{"formula": "intermetallic Ba₂Pt₂Al", "sg": "R3̄m", "case": "(112̄0) facet, 6.5 Å slab", "xc": "DFT (PBEsol)", "E_surf [J/m²]": 0.68}
{"formula": "intermetallic Ba₃CaMg", "sg": "Cmcm", "case": "(0 0 1) facet, 9.3 Å slab", "xc": "MACE-MPA-0 (machine-learned potential)", "E_surf [J/m²]": 0.27}
{"formula": "intermetallic MgTiAu₄", "sg": "Cmmm", "case": "(0 1 0) facet, 8.6 Å slab", "xc": "WC", "remark": "doubtful: it includes the strain energy of another functional's geometry", "E_surf [J/m²]": 1.98}
{"formula": "L12 TiRh₃", "case": "(1 1 1) facet, 8.8 Å slab", "xc": "HSEsol", "remark": "doubtful: it includes the strain energy of another functional's geometry", "E_surf [J/m²]": 2.56}
{"formula": "Cs₂BaCd₂O₄ (cesium barium cadmium oxide)", "sg": "C2/m", "case": "(0 1 0) facet, 4.0 Å slab", "xc": "rVV10", "remark": "doubtful: it includes the strain energy of another functional's geometry", "E_surf [J/m²]": 0.48}
{"formula": "InMnF₃ (indium manganese fluoride)", "sg": "Ama2", "case": "(1 0 0) facet, 8.1 Å slab", "xc": "HISS", "remark": "not the ground state; doubtful: it includes the strain energy of another functional's geometry", "E_surf [J/m²]": 0.23}
{"formula": "In₃AlAs₂Sb₂", "sg": "P3m1", "case": "(112̄0) facet, 10.9 Å slab", "xc": "PET-MAD-S 1.6 (machine-learned potential)", "E_surf [J/m²]": 0.39}
{"formula": "Ga₅PAs₃Sb", "sg": "Imm2", "case": "(0 1 0) facet, 8.1 Å slab", "xc": "HSE06 hybrid DFT", "remark": "doubtful: it includes the strain energy of another functional's geometry", "E_surf [J/m²]": 0.63}
{"formula": "intermetallic Mo₂Al", "sg": "P3̄m1", "case": "(101̄1) facet, 6.6 Å slab", "xc": "EAM (force field)", "E_surf [J/m²]": 2.23}
{"formula": "intermetallic Mg₂Sc₂Pt₃", "sg": "R3̄m", "case": "(101̄1) facet, 11.6 Å slab", "xc": "r2SCAN meta-GGA", "E_surf [J/m²]": 1.49}
{"formula": "Pt4CuSn", "sg": "C2/m", "case": "(100) surface, 6.6 Å film", "xc": "r²SCAN+D3(BJ)", "E_surf [J/m²]": 1.92}
{"formula": "VNbO₄ (vanadium niobium oxide)", "sg": "Pbcn", "case": "(0 1 0) facet, 11.5 Å slab", "xc": "HSE06 hybrid DFT", "remark": "doubtful: it includes the strain energy of another functional's geometry", "E_surf [J/m²]": 1.14}
{"formula": "Y₆BiSe₅ (yttrium bismuth selenide)", "sg": "C2/m", "case": "(0 1 0) facet, 12.3 Å slab", "xc": "DFT-LDA", "remark": "doubtful: it includes the strain energy of another functional's geometry", "E_surf [J/m²]": 1.10}
{"formula": "intermetallic PdZnIn₄", "sg": "P4/mmm", "case": "(1 0 1) facet, 3.7 Å slab", "xc": "DFT (PBEsol)", "E_surf [J/m²]": 0.69}
{"formula": "intermetallic FePt₃Ni₃", "sg": "R3m", "case": "(112̄0) facet, 5.3 Å slab", "xc": "PET-OMat-S (machine-learned potential)", "E_surf [J/m²]": 2.19}
{"formula": "Cd₂HgSSe₂", "sg": "Cmc2₁", "case": "(1 0 0) facet, 12.8 Å slab", "xc": "DFT (PBEsol)", "E_surf [J/m²]": 0.30}
{"formula": "WN₂ (tungsten nitride)", "sg": "P6₄22", "case": "(112̄0) facet, 12.6 Å slab", "xc": "DFT-LDA", "remark": "doubtful: it includes the strain energy of another functional's geometry", "E_surf [J/m²]": 2.78}
{"formula": "Na₂Tl₃Br₅ (sodium thallium bromide)", "sg": "C2/m", "case": "(1 1 0) facet, 8.4 Å slab", "xc": "HSE03", "remark": "doubtful: it includes the strain energy of another functional's geometry", "E_surf [J/m²]": 0.19}
{"formula": "intermetallic SrAu₅Ga", "sg": "I4̄m2", "case": "(1 0 0) facet, 7.1 Å slab", "xc": "HSE06 hybrid DFT", "remark": "doubtful: it includes the strain energy of another functional's geometry", "E_surf [J/m²]": 0.78}
{"formula": "ScTeSe", "sg": "Cmcm", "case": "(010) surface, 14.5 Å film", "xc": "DFT (PBEsol)", "E_surf [J/m²]": 0.56}
{"formula": "intermetallic BaCa₂Au₂", "sg": "Cmc2₁", "case": "(1 1 0) facet, 8.3 Å slab", "xc": "DFT (PBEsol)", "E_surf [J/m²]": 0.67}
{"formula": "Cd2ZnSe3", "sg": "P3m1", "case": "(11-20) surface, 8.4 Å film", "xc": "PBEsol+D3", "remark": "doubtful: it includes the strain energy of another functional's geometry", "E_surf [J/m²]": 0.47}
{"formula": "intermetallic V₁₁Fe", "sg": "Immm", "case": "(0 0 1) facet, 6.2 Å slab", "xc": "SevenNet-l3i5 (machine-learned potential)", "E_surf [J/m²]": 2.49}
{"formula": "Rh5Pt3", "sg": "P4/mmm", "case": "(110) surface, 3.8 Å film", "xc": "DFT (PBEsol)", "E_surf [J/m²]": 2.59}